Calculated properties

Si(111) with one H bonded to every outermost Si atom, etch step (*Si)GeH(OH)2 → *SiH + Ge(OH)2(g) (Ge(OH)2 leaving), surface area of 1.15 nm² per cell by transition-state theory on rev-vdW-DF2//r2SCAN+rVV10 (remark: r2SCAN+rVV10 missed its lab check on barriers) → log10[k(25 °C)/s⁻¹] for crossing the barrier -13.3, log10[k(250 °C)/s⁻¹] for crossing the barrier -2.0, log10[k(600 °C)/s⁻¹] for crossing the barrier 3.9
otherwise bare Si₀.₅Ge₀.₅(001)-2×1 surface, biaxially strained by −2.0% to match the in-plane lattice of Si, reaction BH* → B* + H* (decomposition of an adsorbed fragment; the group's H moves to a surface Si atom that is two bonds from its site) bridging the two atoms of one dimer (Si and Si), A = 2.36 nm² per surface cell by transition-state theory on RPBE//r2SCAN+rVV10 (remark: r2SCAN+rVV10 missed its lab check on barriers; one random arrangement of the alloy) → lg(k/s⁻¹) at 400 °C 1.3, lg(k/s⁻¹) at 600 °C 4.0, lg(k/s⁻¹) at 800 °C 5.7, lg(k/s⁻¹) at 1000 °C 6.8
amorphous SiO₂ with 4.1 OH/nm², reaction O-H* + O-Co(C5H5)* → (O)2Co* + CpH (later ligand exchange; following O-H* + CoCp2 → O-Co(C5H5)* + CpH; the grafted Co is bonded to one O and one OH of the surface), A = 1.45 nm² per surface cell by transition-state theory on RPBE//r2SCAN+rVV10 (remark: r2SCAN+rVV10 missed its lab check on barriers; a spin crossing wasn't calculated; one patch of a glass that a learned potential made; the products lie above the transition state) → lg(k/s⁻¹) at 100 °C -4.7, lg(k/s⁻¹) at 200 °C -0.9, lg(k/s⁻¹) at 300 °C 1.5, lg(k/s⁻¹) at 400 °C 3.2
bare GaN(10-10) slab, etch step *NH2 + *NH → *N + NH3(g) (NH3 forming from NH2 and a neighbouring NH; once the site has reacted with 3 HF), simulation cell of 0.99 nm² by transition-state theory on r2SCAN+rVV10 (remark: not checked against measurements; the initial surface may have a lower form; the products lie above the transition state) → common logarithm of the barrier-crossing rate coefficient in s⁻¹ at 25 °C -37.0, common logarithm of the barrier-crossing rate coefficient in s⁻¹ at 250 °C -15.1, common logarithm of the barrier-crossing rate coefficient in s⁻¹ at 600 °C -3.4
beta-Si₃N₄ (0001) surface, 6.0 NH₂/nm² + 6.0 NH/nm², reaction N-AlCl2* + NH3 → N-AlCl(NH2)* + HCl (co-reactant's ligand exchange; following N-H* + AlCl3 → N-AlCl2* + HCl; the grafted Al is bonded to one N and two NH2 of the surface), A = 1.50 nm² per surface cell by transition-state theory on ωB97M-V//r2SCAN+rVV10 (remark: r2SCAN+rVV10 missed its lab check on barriers; the products lie above the transition state) → log10 k (s⁻¹) for barrier crossing starting from an intermediate, 300 °C 5.7, log10 k (s⁻¹) for barrier crossing starting from an intermediate, 400 °C 6.8
Cu(111) bearing 1.1 terrace F per nm², etch step *Cu + *F → CuF(g) (the Cu is an adatom, and takes F from the terrace), surface area of 0.88 nm² per cell by transition-state theory on r2SCAN+rVV10 (remark: not checked against measurements; the products lie above the transition state) → log10[k(25 °C)/s⁻¹] for crossing the barrier 10.2, log10[k(250 °C)/s⁻¹] for crossing the barrier 11.3, log10[k(600 °C)/s⁻¹] for crossing the barrier 11.9
H-covered Si(001)-2×1, with one P atom just under the site, reaction H* + H* → H2(g) (recombinative desorption) at neighbouring atoms of two dimers in one row (Si-H and Si-H), 2.36 nm² cell by transition-state theory on rev-vdW-DF2//r2SCAN+rVV10 (remark: r2SCAN+rVV10 missed its lab check on barriers) → lg(k/s⁻¹) at 400 °C 2.7, lg(k/s⁻¹) at 600 °C 5.2, lg(k/s⁻¹) at 800 °C 6.8, lg(k/s⁻¹) at 1000 °C 7.9
bare amorphous HfO2, ligand transfer O* + SO2Cl2 → O-SO2Cl* + Cl*, which hands Cl to a top Hf atom (originally bonded to 5 O), 1.19 nm² cell by transition-state theory on r2SCAN+rVV10 (remark: not checked against measurements; one patch of a glass that a learned potential made) → log10 of the rate constant (s⁻¹) from the adsorbed state at 150 °C 7.7, log10 of the rate constant (s⁻¹) from the adsorbed state at 250 °C 8.5, log10 of the rate constant (s⁻¹) from the adsorbed state at 350 °C 9.1
otherwise H-saturated Ge(110), reaction Br* + H* → HBr(g) (recombinative desorption) at two bonded surface atoms (Ge-Br and Ge-H), A = 1.36 nm² per surface cell by transition-state theory on HSE06-D3(BJ)//r2SCAN+rVV10 with a CCSD(T) cluster correction (remark: r2SCAN+rVV10 missed its lab check on barriers; the products lie above the transition state) → lg(k/s⁻¹) at 300 °C -5.2, lg(k/s⁻¹) at 400 °C -2.5, lg(k/s⁻¹) at 500 °C -0.4
hydroxylated α-Al₂O₃(0001) surface (15.3 bridging OH nm⁻²), reaction O-H* + O-Si(OEt)3* → (O)2Si(OEt)2* + EtOH (later ligand exchange; following O-H* + Si(OEt)4 → O-Si(OEt)3* + EtOH; the grafted Si is bonded to one O of the surface), A = 1.37 nm² per surface cell by transition-state theory on HSE06-D3(BJ)//r2SCAN+rVV10 (remark: r2SCAN+rVV10 missed its lab check on barriers) → lg(k/s⁻¹) at 100 °C -2.8, lg(k/s⁻¹) at 200 °C 0.4, lg(k/s⁻¹) at 300 °C 2.4, lg(k/s⁻¹) at 400 °C 3.9